Relaxed structures from a DFT study of these cases:
- a 2-atom W cluster on α-cristobalite SiO2(101) with 2.4 OSiMe3 and 2.4 OH per nm²
- a single W adatom on α-cristobalite SiO2(101) with 2.4 OSiMe3 and 2.4 OH per nm²
- a 3-atom W cluster on α-cristobalite SiO2(101) with 2.4 OSiMe3 and 2.4 OH per nm²
- a 4-atom W cluster on α-cristobalite SiO2(101) with 2.4 OSiMe3 and 2.4 OH per nm²
- a 5-atom W cluster on α-cristobalite SiO2(101) with 2.4 OSiMe3 and 2.4 OH per nm²
- a 6-atom W cluster on α-cristobalite SiO2(101) with 2.4 OSiMe3 and 2.4 OH per nm²

They can include metastable forms and reference structures, such as a clean host or a free molecule. Learned potentials proposed many of the starting structures, and made any amorphous part.

A slab (C12H48O64Si36W6, net moment 2 μB), relaxed in r2SCAN+rVV10 with the first 40 atoms held:
166
Lattice="12.8567 0 0 -2.0524 12.6918 0 0 0 30.6" pbc="T T F"
H 7.08 2.814 2
H 3.353 5.987 2
H -0.375 9.16 2
H 8.755 12.333 2
H 1.73 0.184 2.474
H 10.859 3.357 2.474
H 7.132 6.53 2.474
H 3.405 9.703 2.474
O 5.86 1.102 3.332
O 2.133 4.275 3.332
O 11.262 7.448 3.332
O 7.535 10.621 3.332
Si 6.589 2.542 3.355
Si 2.862 5.715 3.355
Si -0.866 8.888 3.355
Si 8.264 12.061 3.355
Si 2.254 0.294 3.843
O 9.266 0.518 3.774
Si 11.383 3.467 3.843
O 5.539 3.691 3.774
Si 7.656 6.64 3.843
O 1.812 6.864 3.774
Si 3.929 9.813 3.843
O 10.942 10.037 3.774
O 0 2.816 3.898
O 9.129 5.989 3.898
O 5.402 9.162 3.898
O 1.675 12.335 3.898
Si 5.232 0.017 4.345
O 2.383 1.84 4.29
Si 1.505 3.19 4.345
O 11.512 5.013 4.29
Si 10.634 6.363 4.345
O 7.785 8.186 4.29
Si 6.907 9.536 4.345
O 4.058 11.358 4.29
O 7.806 2.577 4.414
O 4.078 5.75 4.414
O 0.351 8.923 4.414
O 9.48 12.096 4.414
Si 9.109 1.728 4.825
Si 5.373 4.889 4.847
Si 1.649 8.062 4.843
Si 10.768 11.235 4.841
O 10.415 2.674 4.863
O 6.681 5.839 4.864
O 2.948 9.025 4.868
O -0.771 12.175 4.868
O 1.581 3.808 5.839
O 10.71 6.991 5.833
O 5.287 0.576 5.874
O 6.905 10.175 5.854
O 8.917 1.14 6.303
O 5.156 4.264 6.318
O 1.461 7.438 6.316
O 10.462 10.633 6.306
O 0.62 1.763 7.148
O 9.565 5.017 7.098
O 5.843 8.249 7.179
Si 1.172 3.277 7.307
Si 10.264 6.464 7.291
O 2.145 11.376 7.321
Si 4.888 0.153 7.385
Si 6.532 9.699 7.367
O -0.157 10.048 7.471
O 11.161 0.643 7.652
Si 9.655 1.203 7.73
O 7.343 3.709 7.705
Si -1.657 10.603 7.736
Si 5.848 4.328 7.778
O 3.646 6.937 7.766
Si 2.118 7.419 7.792
O -0.008 4.205 7.905
O 9.165 7.463 7.911
O 3.808 1.191 7.978
Si 12.663 0.848 8.212
Si 8.838 4.075 8.201
Si 1.269 10.32 8.154
O 5.511 10.697 8.153
O 9.681 2.704 8.334
O 2.407 3.36 8.336
O 5.975 5.853 8.282
O 11.523 6.412 8.294
Si 5.155 7.254 8.269
O 7.849 9.671 8.303
O 6.154 0.16 8.391
O 2.054 8.935 8.391
O -1.536 12.095 8.354
O 8.798 0.249 8.681
O 1.263 6.414 8.705
O 4.972 3.443 8.803
Si -0.085 5.534 8.829
O 10.414 9.644 8.764
Si 3.657 2.509 8.912
Si 9.054 8.762 8.866
Si 5.409 12.092 8.961
O -0.13 1.505 9.687
O 8.867 4.795 9.659
H 8.501 5.684 9.725
O 5.301 7.896 9.722
O 1.017 10.792 9.71
H 7.13 2.37 9.825
H 12.389 2.396 9.829
H 0.768 11.681 9.982
H 4.671 8.571 10.151
O 3.403 2.035 10.424
O -0.268 5.064 10.358
O 8.824 8.223 10.364
H -0.107 7.921 10.455
H 10.425 0.325 10.635
O 5.448 12.15 10.626
H 10.999 7.814 10.693
H 10.123 2.057 10.754
C 7.082 2.242 10.905
H 7.266 10.626 10.96
C 9.955 1.095 11.242
H 6.036 2.052 11.155
C -0.895 7.673 11.175
W 2.37 9.769 11.203
H 7.388 3.185 11.364
Si 8.128 0.841 11.504
H 0.784 3.365 11.62
H 6.216 7.312 11.554
H 3.644 4.838 11.7
Si -0.623 5.934 11.744
C 7.862 10.403 11.844
H 8.781 10.998 11.806
H 9.916 5.073 11.935
Si 8.318 8.615 11.908
H 0.749 1.637 11.979
Si 3.062 2.454 11.995
H -0.791 8.402 11.981
W 4.361 10.816 12.049
H 10.466 1.11 12.208
C 1.228 2.583 12.236
H 5.035 3.923 12.28
C 3.953 4.037 12.381
H 1.749 6.308 12.418
C 6.954 7.413 12.364
C 10.826 5.01 12.535
H 11.106 3.953 12.594
H 7.346 6.408 12.553
W 4.461 8.483 12.605
H 7.29 10.691 12.731
H 4.613 0.664 12.834
C 0.811 5.997 12.948
H 2.83 0.262 13.009
C 3.606 1.046 13.116
W 2.084 8.363 13.139
H 10.417 9.171 13.138
C 9.613 8.44 13.226
W 2.225 11.158 13.204
C 7.888 0.644 13.334
H 1.009 2.799 13.285
H 10.051 7.446 13.294
H 6.518 7.761 13.327
H 3.744 4.383 13.396
H 1.045 5.076 13.48
H 10.613 5.348 13.55
H 6.858 0.525 13.673
H 8.283 1.589 13.734
H 0.522 6.726 13.733
H 6.416 12.528 13.78
H 3.634 1.372 14.159
H 9.098 8.634 14.173
W 3.615 9.7 14.514

A slab (C12H48O64Si36W6, net moment 2 μB), relaxed in r2SCAN+rVV10 with the first 40 atoms held:
166
Lattice="12.8567 0 0 -2.0524 12.6918 0 0 0 30.6" pbc="T T F"
H 7.08 2.814 2
H 3.353 5.987 2
H -0.375 9.16 2
H 8.755 12.333 2
H 1.73 0.184 2.474
H 10.859 3.357 2.474
H 7.132 6.53 2.474
H 3.405 9.703 2.474
O 5.86 1.102 3.332
O 2.133 4.275 3.332
O 11.262 7.448 3.332
O 7.535 10.621 3.332
Si 6.589 2.542 3.355
Si 2.862 5.715 3.355
Si -0.866 8.888 3.355
Si 8.264 12.061 3.355
Si 2.254 0.294 3.843
O 9.266 0.518 3.774
Si 11.383 3.467 3.843
O 5.539 3.691 3.774
Si 7.656 6.64 3.843
O 1.812 6.864 3.774
Si 3.929 9.813 3.843
O 10.942 10.037 3.774
O 0 2.816 3.898
O 9.129 5.989 3.898
O 5.402 9.162 3.898
O 1.675 12.335 3.898
Si 5.232 0.017 4.345
O 2.383 1.84 4.29
Si 1.505 3.19 4.345
O 11.512 5.013 4.29
Si 10.634 6.363 4.345
O 7.785 8.186 4.29
Si 6.907 9.536 4.345
O 4.058 11.358 4.29
O 7.806 2.577 4.414
O 4.078 5.75 4.414
O 0.351 8.923 4.414
O 9.48 12.096 4.414
Si 9.104 1.712 4.846
Si 5.369 4.895 4.828
Si 1.653 8.073 4.827
Si 10.775 11.233 4.848
O 10.4 2.681 4.869
O 6.683 5.835 4.866
O 2.959 9.02 4.863
O -0.777 12.19 4.865
O 5.293 0.659 5.837
O 7.021 10.161 5.832
O 1.446 3.766 5.877
O 10.713 6.964 5.857
O 8.934 1.06 6.309
O 5.067 4.308 6.296
O 1.472 7.479 6.308
O 10.576 10.577 6.307
O 6.035 8.127 7.118
O 2.074 11.431 7.109
Si 4.867 0.161 7.317
O 7.396 3.811 7.308
O 9.757 5.019 7.287
Si 6.604 9.63 7.295
Si 1.194 3.398 7.447
Si 10.356 6.523 7.37
O 0.529 1.941 7.546
O 3.735 6.978 7.614
O 11.143 0.601 7.747
Si 5.896 4.3 7.67
Si 2.247 7.583 7.714
O -0.082 10.011 7.706
Si 9.609 1.066 7.781
Si -1.581 10.632 7.764
O 5.428 10.574 7.866
O 3.808 1.167 8.004
O 9.215 7.489 7.978
Si 8.799 3.998 8.062
O 2.615 3.485 8.217
O 0.211 4.447 8.211
Si 5.23 7.207 8.18
Si 1.405 10.43 8.191
O 6.146 0.069 8.298
O 9.513 2.595 8.332
O 5.978 5.781 8.325
O 2.323 9.102 8.266
O 7.825 9.675 8.345
O -1.446 12.147 8.266
Si 12.605 0.83 8.447
O 11.625 6.597 8.366
O 8.747 0.08 8.719
O 5.2 3.296 8.707
O 1.398 6.709 8.746
Si 3.766 2.547 8.848
O 10.395 9.737 8.781
Si 5.349 11.883 8.814
Si 9.076 8.816 8.908
Si 0.06 5.848 8.987
O 8.451 4.533 9.591
O 5.263 7.859 9.66
O 1.437 11.101 9.673
H 8.141 5.431 9.756
H 4.925 8.751 9.794
H 0.927 11.909 9.798
H -0.296 8.846 9.859
O 12.518 1.15 9.99
O 5.173 11.34 10.324
O 3.496 2.247 10.398
O 8.839 8.332 10.421
O 0.042 5.929 10.648
H 7.034 1.578 10.79
H 2.976 6.804 10.794
H 2.629 8.527 10.829
H 5.345 1.033 10.903
C -0.401 8.701 10.932
H 2.118 4.768 10.994
H 5.001 5 11.121
H 11.402 8.489 11.119
W 9.715 3.588 11.163
C 6.304 1.057 11.418
C 2.461 7.582 11.351
H -0.136 9.64 11.422
W 11.656 2.067 11.519
Si 0.626 7.3 11.547
H 6.108 3.712 11.613
H 6.221 9.57 11.612
H 9.101 11.1 11.688
Si 3.651 3.08 11.837
C 5.154 4.188 11.84
Si 4.839 12.05 11.793
C 2.192 4.209 11.925
W 11.926 4.437 12.023
H 6.213 7.848 11.98
Si 8.511 8.717 12.004
H 1.282 3.593 12.055
H 2.676 10.916 12.061
C 6.673 8.803 12.24
H 7.219 12.599 12.184
H 6.211 1.65 12.328
H 2.932 7.653 12.334
H 10.46 10.205 12.353
C 9.375 10.314 12.399
C 3.589 10.988 12.659
H 5.248 4.649 12.828
H 2.272 4.909 12.759
H 10.043 6.891 12.772
H 3.971 9.977 12.818
C 6.391 12.232 12.838
W 9.665 1.911 13.008
H 4.176 0.984 13.126
H 8.305 6.56 13.137
C 9.094 7.331 13.138
H 2.482 1.476 13.243
C 3.513 1.843 13.219
W 9.816 4.611 13.328
H 6.436 9.022 13.285
H 6.753 11.331 13.33
H 11.428 1.206 13.362
C 0.29 7.065 13.361
H 9.122 10.678 13.397
H 8.193 0.256 13.648
H -0.766 7.063 13.63
H 3.33 11.404 13.636
H 0.737 6.18 13.816
H 0.755 7.944 13.829
H 3.713 2.322 14.181
W 11.427 3.064 14.172
H 9.221 7.709 14.156

A slab (C12H48O64Si36W6), relaxed in r2SCAN+rVV10 with the first 40 atoms held:
166
Lattice="12.8567 0 0 -2.0524 12.6918 0 0 0 30.6" pbc="T T F"
H 7.08 2.814 2
H 3.353 5.987 2
H -0.375 9.16 2
H 8.755 12.333 2
H 1.73 0.184 2.474
H 10.859 3.357 2.474
H 7.132 6.53 2.474
H 3.405 9.703 2.474
O 5.86 1.102 3.332
O 2.133 4.275 3.332
O 11.262 7.448 3.332
O 7.535 10.621 3.332
Si 6.589 2.542 3.355
Si 2.862 5.715 3.355
Si -0.866 8.888 3.355
Si 8.264 12.061 3.355
Si 2.254 0.294 3.843
O 9.266 0.518 3.774
Si 11.383 3.467 3.843
O 5.539 3.691 3.774
Si 7.656 6.64 3.843
O 1.812 6.864 3.774
Si 3.929 9.813 3.843
O 10.942 10.037 3.774
O 0 2.816 3.898
O 9.129 5.989 3.898
O 5.402 9.162 3.898
O 1.675 12.335 3.898
Si 5.232 0.017 4.345
O 2.383 1.84 4.29
Si 1.505 3.19 4.345
O 11.512 5.013 4.29
Si 10.634 6.363 4.345
O 7.785 8.186 4.29
Si 6.907 9.536 4.345
O 4.058 11.358 4.29
O 7.806 2.577 4.414
O 4.078 5.75 4.414
O 0.351 8.923 4.414
O 9.48 12.096 4.414
Si 9.101 1.71 4.84
Si 5.377 4.898 4.832
Si 1.65 8.065 4.84
Si 10.775 11.236 4.845
O 10.398 2.676 4.865
O 6.681 5.851 4.864
O 2.954 9.019 4.866
O -0.771 12.181 4.867
O 1.609 3.927 5.777
O 6.949 10.234 5.804
O 5.235 0.587 5.874
O 10.624 6.91 5.885
O 8.907 1.001 6.273
O 5.201 4.297 6.312
O 1.431 7.476 6.322
O 10.596 10.62 6.343
O 0.457 2.008 6.964
Si 1.147 3.447 7.246
O 5.992 8.295 7.192
Si 6.551 9.806 7.303
Si 4.875 0.221 7.417
O 2.143 11.446 7.435
Si 10.351 6.659 7.463
O 3.722 6.99 7.54
O 11.174 0.514 7.62
Si 9.671 1.113 7.693
O 7.43 3.793 7.675
Si 5.93 4.373 7.745
O 9.565 5.279 7.711
Si 2.208 7.517 7.736
O 0.062 4.474 7.846
O -0.105 10.089 7.804
Si -1.519 10.848 7.756
O 3.812 1.263 8.044
O 9.82 2.682 8.018
O 9.437 7.869 8.049
O 5.448 10.777 7.958
Si 12.646 1.04 8.077
O -1.323 12.394 8.128
O 2.42 3.439 8.23
Si 5.18 7.286 8.164
O 7.855 9.923 8.245
O 6.004 5.903 8.292
O 11.708 6.701 8.329
O 2.259 9.019 8.331
O 6.193 0.282 8.353
Si 8.898 3.953 8.35
Si 1.39 10.381 8.389
O 5.044 3.492 8.747
O 8.795 0.29 8.771
O 1.432 6.561 8.767
Si 3.667 2.643 8.871
Si 0.045 5.732 8.851
Si 9.084 9.161 8.919
Si 5.386 12.1 8.912
O 10.365 10.225 8.964
O -0.209 1.881 9.434
O 5.1 7.921 9.652
H 4.662 8.77 9.763
O 1.324 10.863 9.928
O 8.823 3.912 9.963
H 4.167 5.481 10.253
H 0.488 11.157 10.325
H 8.298 4.559 10.441
O -0.149 5.274 10.379
O 5.194 11.632 10.438
O 3.439 2.456 10.454
H 7.457 6.252 10.518
O 8.805 8.929 10.483
H -0.166 8.197 10.642
H 2.484 5.372 10.761
H 10.968 7.895 10.824
H 4.882 0.776 11.016
H 9.185 6.15 10.969
W 10.245 11.412 10.982
H 6.296 3.478 11.096
C 3.513 5.238 11.091
W 12.312 1.219 11.231
C 8.185 6.393 11.326
C -0.928 7.812 11.33
H 8.265 1.707 11.459
H 6.028 9.514 11.638
Si 3.886 3.515 11.671
Si -0.458 6.076 11.805
Si 8.112 8.174 11.801
H 2.513 11.909 11.763
C 5.144 0.14 11.857
H 3.718 5.968 11.876
H 5.706 7.805 11.922
Si 4.893 12.353 11.937
C 5.716 3.468 12.021
H 10.373 4.628 12.035
C 8.239 0.932 12.242
H 7.931 5.727 12.154
H -0.929 8.496 12.182
C 6.365 8.633 12.18
W 10.305 0.213 12.329
H 8.024 10.909 12.357
H 1.746 6.953 12.548
H 6.042 2.605 12.599
H 5.972 4.367 12.59
W -1.162 12.572 12.589
C 11.132 5.044 12.699
H 4.845 0.643 12.78
H 11.04 1.884 12.827
C 1.011 6.245 12.932
H 1.869 2.99 13.035
H 1.511 5.301 13.143
H 8.017 1.451 13.185
C 2.948 3.026 13.201
H 11.653 4.195 13.152
H 6.265 8.84 13.245
H 10.165 8.9 13.164
H 4.303 10.279 13.241
W 9.612 10.973 13.244
C 9.151 8.464 13.35
C 4.907 11.176 13.389
H 3.255 2.032 13.542
H 10.637 5.589 13.506
H 5.905 10.893 13.719
H 0.636 6.642 13.881
H 9.397 7.526 13.856
W 11.963 0.612 14.017
H 3.154 3.721 14.02
H 8.585 9.043 14.106
H 4.444 11.745 14.203

A slab (C12H48O64Si36W6), relaxed in r2SCAN+rVV10 with the first 40 atoms held:
166
Lattice="12.8567 0 0 -2.0524 12.6918 0 0 0 30.6" pbc="T T F"
H 7.08 2.814 2
H 3.353 5.987 2
H -0.375 9.16 2
H 8.755 12.333 2
H 1.73 0.184 2.474
H 10.859 3.357 2.474
H 7.132 6.53 2.474
H 3.405 9.703 2.474
O 5.86 1.102 3.332
O 2.133 4.275 3.332
O 11.262 7.448 3.332
O 7.535 10.621 3.332
Si 6.589 2.542 3.355
Si 2.862 5.715 3.355
Si -0.866 8.888 3.355
Si 8.264 12.061 3.355
Si 2.254 0.294 3.843
O 9.266 0.518 3.774
Si 11.383 3.467 3.843
O 5.539 3.691 3.774
Si 7.656 6.64 3.843
O 1.812 6.864 3.774
Si 3.929 9.813 3.843
O 10.942 10.037 3.774
O 0 2.816 3.898
O 9.129 5.989 3.898
O 5.402 9.162 3.898
O 1.675 12.335 3.898
Si 5.232 0.017 4.345
O 2.383 1.84 4.29
Si 1.505 3.19 4.345
O 11.512 5.013 4.29
Si 10.634 6.363 4.345
O 7.785 8.186 4.29
Si 6.907 9.536 4.345
O 4.058 11.358 4.29
O 7.806 2.577 4.414
O 4.078 5.75 4.414
O 0.351 8.923 4.414
O 9.48 12.096 4.414
Si 9.098 1.726 4.843
Si 5.387 4.887 4.847
Si 10.777 11.239 4.849
O 10.417 2.657 4.866
O 6.671 5.864 4.869
Si 1.653 8.07 4.851
O 2.958 9.02 4.864
O -0.773 12.194 4.864
O 5.343 0.697 5.795
O 10.692 7.086 5.775
O 1.454 3.733 5.884
O 6.862 10.077 5.877
O 5.281 4.225 6.317
O 10.559 10.674 6.34
O 8.805 1.219 6.351
O 1.527 7.504 6.365
O 9.66 5.068 6.974
Si 10.229 6.576 7.233
O 2.292 11.426 7.187
Si 4.91 0.241 7.268
Si 1.111 3.396 7.436
Si 6.59 9.807 7.447
O 11.042 0.595 7.489
O 0.443 1.946 7.603
O -0.048 10.301 7.632
O 5.93 8.352 7.721
O 3.715 1.21 7.756
Si 9.589 1.228 7.756
Si 5.966 4.269 7.784
Si 2.165 7.629 7.848
O 9.114 7.596 7.794
Si -1.597 10.728 7.796
O 7.511 3.822 7.851
O 3.668 7.051 7.909
O 5.541 10.896 8.02
O 0.096 4.491 8.069
Si 9.046 4.213 8.229
O 11.55 6.696 8.158
Si 1.421 10.551 8.238
O 6.165 0.394 8.262
O 2.491 3.484 8.289
O 5.926 5.785 8.318
O 7.976 9.903 8.262
Si 12.364 0.881 8.412
O 9.77 2.731 8.42
O 2.178 9.138 8.415
Si 5.163 7.177 8.497
O -1.674 12.199 8.464
Si 3.677 2.485 8.741
O 5.082 3.289 8.722
O 10.534 9.65 8.745
Si -0.106 5.893 8.832
O 1.265 6.734 8.844
Si 9.117 8.872 8.796
O 8.739 0.408 8.865
Si 5.318 12.226 8.912
O 9.445 5.125 9.463
O 1.376 11.272 9.691
H 0.974 12.147 9.745
O 11.848 1.374 9.833
O 5.169 7.316 10.146
O 3.411 1.887 10.225
H 6.377 9.739 10.236
O 8.862 8.387 10.293
O -0.487 5.709 10.417
O 4.915 11.881 10.421
H 3.713 4.92 10.65
H 5.389 8.157 10.565
H 0.903 3.708 10.755
H 7.088 4.222 10.812
W 10.42 2.399 10.853
H 0.087 8.729 10.979
H 7.226 11.03 11.043
H 5.548 1.817 11.067
H 7.312 1.78 11.052
H 5.097 3.923 11.224
W 10.416 4.879 11.238
C 6.826 10.024 11.189
H 11.241 8.358 11.276
H 0.702 2.102 11.422
H 2.323 6.822 11.365
C 4.079 4.291 11.465
Si 3.031 2.739 11.604
C 1.222 3.053 11.565
C 6.407 1.552 11.676
H 9.654 6.611 11.744
C -0.61 8.252 11.678
Si 8.099 8.787 11.713
W 6.435 5.635 11.781
Si -0.085 6.489 11.895
H 6.026 10.078 11.923
H 2.174 11.667 11.894
Si 4.551 12.403 11.945
W 8.2 3.313 12.197
C 1.74 6.498 12.229
H 11.23 1.695 12.341
H 4.07 4.855 12.398
H 9.881 10.404 12.36
H 0.862 3.473 12.503
C 7.249 7.366 12.456
H 3.258 10.407 12.457
C 3.048 11.48 12.515
H 6.356 2.129 12.623
H 2.105 5.533 12.565
H -0.552 8.81 12.616
W 8.589 5.657 12.812
C 9.294 9.634 12.87
H 6.863 12.546 12.896
W 10.468 3.292 13.049
C 11.795 5.392 13.046
H 1.916 7.219 13.034
H 2.801 0.839 13.139
C 3.377 1.768 13.148
C 5.877 12.228 13.242
H 4.418 1.518 13.333
H 5.923 5.24 13.344
H 6.555 7.62 13.286
H 9.983 8.935 13.347
H -0.319 4.742 13.536
H 8.838 2.425 13.649
H 2.811 11.714 13.555
H 8.72 10.124 13.663
H 5.953 11.223 13.656
H 11.363 6.026 13.832
H 3.022 2.359 13.999
H 7.654 0.208 14.061

A slab (C12H48O64Si36W6, net moment 2 μB), relaxed in PBEsol with the first 40 atoms held:
166
Lattice="12.8567 0 0 -2.0524 12.6918 0 0 0 30.6" pbc="T T F"
H 7.08 2.814 2
H 3.353 5.987 2
H -0.375 9.16 2
H 8.755 12.333 2
H 1.73 0.184 2.474
H 10.859 3.357 2.474
H 7.132 6.53 2.474
H 3.405 9.703 2.474
O 5.86 1.102 3.332
O 2.133 4.275 3.332
O 11.262 7.448 3.332
O 7.535 10.621 3.332
Si 6.589 2.542 3.355
Si 2.862 5.715 3.355
Si -0.866 8.888 3.355
Si 8.264 12.061 3.355
Si 2.254 0.294 3.843
O 9.266 0.518 3.774
Si 11.383 3.467 3.843
O 5.539 3.691 3.774
Si 7.656 6.64 3.843
O 1.812 6.864 3.774
Si 3.929 9.813 3.843
O 10.942 10.037 3.774
O 0 2.816 3.898
O 9.129 5.989 3.898
O 5.402 9.162 3.898
O 1.675 12.335 3.898
Si 5.232 0.017 4.345
O 2.383 1.84 4.29
Si 1.505 3.19 4.345
O 11.512 5.013 4.29
Si 10.634 6.363 4.345
O 7.785 8.186 4.29
Si 6.907 9.536 4.345
O 4.058 11.358 4.29
O 7.806 2.577 4.414
O 4.078 5.75 4.414
O 0.351 8.923 4.414
O 9.48 12.096 4.414
Si 9.111 1.726 4.84
O 10.421 2.674 4.88
Si 5.376 4.888 4.859
O 6.688 5.84 4.88
Si 1.653 8.063 4.855
O 2.955 9.028 4.884
Si 10.771 11.234 4.852
O -0.765 12.177 4.883
O 10.7 6.986 5.848
O 5.281 0.569 5.888
O 1.583 3.805 5.851
O 6.916 10.171 5.863
O 8.906 1.145 6.33
O 5.156 4.262 6.337
O 1.461 7.451 6.341
O 10.465 10.638 6.328
O 9.573 5.002 7.131
O 0.646 1.744 7.17
O 5.867 8.232 7.196
Si 1.187 3.267 7.329
Si 10.272 6.455 7.321
Si 4.906 0.151 7.415
Si 6.549 9.689 7.383
O 2.175 11.362 7.375
O -0.142 10.06 7.491
O 11.169 0.646 7.65
O 7.349 3.69 7.728
Si 9.658 1.202 7.759
Si 5.856 4.326 7.802
O 3.66 6.938 7.78
Si 2.127 7.415 7.821
Si -1.649 10.61 7.764
O -0.006 4.182 7.943
O 3.819 1.178 8.031
O 9.169 7.442 7.977
Si 12.663 0.854 8.246
Si 8.839 4.072 8.249
Si 1.275 10.321 8.209
O 5.513 10.687 8.163
O 5.993 5.849 8.321
O 11.544 6.412 8.32
Si 5.169 7.256 8.309
O 7.869 9.68 8.328
O 6.185 0.177 8.413
O 9.688 2.697 8.395
O 2.424 3.362 8.366
O -1.54 12.095 8.412
O 2.052 8.922 8.465
O 8.828 0.232 8.732
O 1.287 6.392 8.737
O 4.991 3.44 8.846
O 10.439 9.635 8.797
Si -0.072 5.52 8.868
Si 9.067 8.765 8.915
Si 3.67 2.509 8.961
Si 5.425 12.076 8.992
O -0.156 1.525 9.724
O 8.856 4.795 9.711
H 8.525 5.712 9.741
H 12.416 2.451 9.82
O 5.311 7.903 9.764
O 1.002 10.762 9.778
H 7.135 2.351 9.898
H 0.884 11.679 10.086
H 4.655 8.571 10.234
O -0.251 5.046 10.405
O 8.836 8.261 10.432
O 3.42 2.053 10.486
H -0.095 7.909 10.498
O 5.452 12.101 10.665
H 10.439 0.253 10.778
H 10.113 2 10.764
H 10.995 7.831 10.785
C 7.076 2.208 10.986
H 7.359 10.699 11.076
H 6.018 2.025 11.23
C -0.877 7.667 11.241
W 2.401 9.674 11.179
C 9.945 1.067 11.323
H 7.393 3.151 11.46
Si 8.119 0.799 11.577
H 6.215 7.384 11.561
H 0.859 3.441 11.711
Si -0.594 5.927 11.802
H 0.694 1.687 11.957
H 9.96 5.015 11.982
Si 8.326 8.623 11.993
C 7.817 10.399 12.029
Si 3.061 2.361 12.087
H 3.812 4.738 12.085
H -0.726 8.393 12.057
W 4.361 10.769 12.059
H 8.681 11.053 12.235
H 10.435 1.157 12.306
C 1.231 2.586 12.295
H 1.815 6.296 12.442
C 6.925 7.447 12.421
H 5.119 3.65 12.619
C 10.868 4.989 12.605
H 7.268 6.42 12.631
W 4.486 8.439 12.638
C 4.035 3.831 12.675
H 11.173 3.934 12.706
H 2.726 0.058 12.843
H 4.554 0.49 12.829
H 7.055 10.53 12.827
C 0.859 6 12.99
C 3.501 0.828 13.093
W 2.088 8.298 13.132
H 10.463 9.112 13.195
W 2.202 11.091 13.171
H 10.054 7.378 13.331
C 9.637 8.393 13.29
C 7.863 0.552 13.402
H 0.995 2.754 13.359
H 6.478 7.847 13.381
H 1.096 5.073 13.531
H 10.631 5.362 13.613
H 6.831 0.327 13.72
H 3.785 4.059 13.725
H 8.171 1.527 13.832
H 0.571 6.74 13.785
H 6.461 12.47 13.836
H 3.451 1.066 14.169
H 9.139 8.587 14.258
W 3.592 9.664 14.515
